First-principles data

monoclinic NbS2Cl2 [C2/m], -1.6% uniaxial strain along [100] by MACE-MPA-0+D3(BJ) (machine-learned potential) => strain energy 1.478 meV atom⁻¹, uniaxial stress σ (positive in tension) -1.360 GPa
monoclinic Ba2TiOF6 [Cc], +3% uniaxial strain along [010], other dimensions held by PET-OMat-S (machine-learned potential) => strain energy 3.494 meV atom⁻¹, uniaxial stress σ (positive in tension) 2.221 GPa
monoclinic ordered Ge1.5Si1.5N4 [C2], +0.8% uniaxial strain along [001] by MACE-MPA-0 (machine-learned potential) => strain energy 0.419 meV atom⁻¹, uniaxial stress σ (positive in tension) 1.578 GPa
rhombohedral ordered Mg0.5Hg0.5Se [R3m], +1.6% biaxial strain in the (0001) plane by PBE => strain energy 3.661 meV atom⁻¹, average in-plane stress (tensile positive) 1.270 GPa
wurtzite zinc(II) selenide [P63mc], +1.5% biaxial strain in the (0001) plane by PET-MAD-S 1.6 (machine-learned potential) => strain energy 3.838 meV atom⁻¹, average in-plane stress (tensile positive) 1.774 GPa
tetragonal scandium aluminum nitride (Sc2AlN3) [I4/mmm], +3% uniaxial strain along [110], other dimensions held by r2SCAN => strain energy 10.41 meV atom⁻¹, uniaxial stress σ (positive in tension) 9.969 GPa
tetragonal ordered Hf0.5Zr0.5O2 [P-4m2], +2.4% uniaxial strain along [001] by PET-MAD-S 1.6 (machine-learned potential) => strain energy 5.584 meV atom⁻¹, uniaxial stress σ (positive in tension) 6.378 GPa
La2ScLuO6 [Pm], +1% uniaxial strain along [001] by CHGNet 0.3.0 (machine-learned potential) => strain energy 0.458 meV atom⁻¹, uniaxial stress σ (positive in tension) 1.007 GPa
TiSi3O8 [R3m], +1.12% shear strain between [0001] and [1-100] by rigid-ion Morse (force field) => strain energy -1.040 meV atom⁻¹, shear component of the stress tensor 0.504 GPa
GaAlP2 [R3m], +3.6% biaxial strain in the (0001) plane, other dimensions held by GFN1-xTB (tight binding) => strain energy 27.63 meV atom⁻¹, average in-plane stress (tensile positive) 5.133 GPa
orthorhombic rubidium palladium selenide (Rb2Pd3Se4) [Fddd], -0.5% uniaxial strain along [010] by PBEsol => strain energy 0.094 meV atom⁻¹, uniaxial stress σ (positive in tension) -0.142 GPa
monoclinic ordered SnS1.75Se0.25 [Cm], +2% uniaxial strain along [001], other dimensions held by PET-OMat-S+D3(BJ) (machine-learned potential) => strain energy 3.373 meV atom⁻¹, uniaxial stress σ (positive in tension) 2.292 GPa
monoclinic hafnium tungsten titanium oxide (HfWTi2O8) [Cm], +4.5% uniaxial strain along [010], other dimensions held by MACE-MPA-0 (machine-learned potential) => strain energy 18.17 meV atom⁻¹, uniaxial stress σ (positive in tension) 9.033 GPa
orthorhombic lead zirconium oxide (PbZrO3) [Amm2], -0.75% uniaxial strain along [010] by PET-OMat-S (machine-learned potential) => strain energy 0.424 meV atom⁻¹, uniaxial stress σ (positive in tension) -1.240 GPa
hexagonal H4NF [P63mc], +1% biaxial strain in the (0001) plane, other dimensions held by PET-OMat-S (machine-learned potential) => strain energy 0.401 meV atom⁻¹, average in-plane stress (tensile positive) 0.619 GPa
Cd6SSe5 [P3m1], +3.38% shear strain between [0001] and [11-20] by Stillinger-Weber (force field) => strain energy 2.934 meV atom⁻¹, shear component of the stress tensor 1.019 GPa
rhombohedral ordered Hg0.2Zn0.8S [R3m], +1% uniaxial strain along [1-100] by PBEsol => strain energy 0.435 meV atom⁻¹, uniaxial stress σ (positive in tension) 0.785 GPa
monoclinic ordered GaP0.75As0.25 [Cm], +1.5% uniaxial strain along [010] by GFN1-xTB (tight binding) => strain energy 1.455 meV atom⁻¹, uniaxial stress σ (positive in tension) 1.368 GPa
HfNbTi2O8 [Pmmm], +2% biaxial strain in the (100) plane by MACE-MPA-0 (machine-learned potential) => strain energy 7.610 meV atom⁻¹, average in-plane stress (tensile positive) 5.163 GPa
orthorhombic Si2GeO6 [C222], -1% biaxial strain in the (001) plane by rigid-ion Morse (force field) => strain energy 1.225 meV atom⁻¹, average in-plane stress (tensile positive) -1.324 GPa
Na4LiBr5 [I4/mmm], +1% uniaxial strain along [001], other dimensions held by PBE => strain energy 0.309 meV atom⁻¹, uniaxial stress σ (positive in tension) 0.368 GPa
Ge7Si [Amm2], +2.25% shear strain between [001] and [100] by r2SCAN => strain energy 2.343 meV atom⁻¹, shear component of the stress tensor 1.543 GPa
SnSi4 [R3m], -1.2% biaxial strain in the (0001) plane by SevenNet-0 (machine-learned potential) => strain energy 2.605 meV atom⁻¹, average in-plane stress (tensile positive) -1.541 GPa
monoclinic ordered Hf0.25Ti0.75Si [Pm], +0.75% biaxial strain in the (001) plane by PET-OMAD-S (machine-learned potential) => strain energy 1.414 meV atom⁻¹, average in-plane stress (tensile positive) 1.990 GPa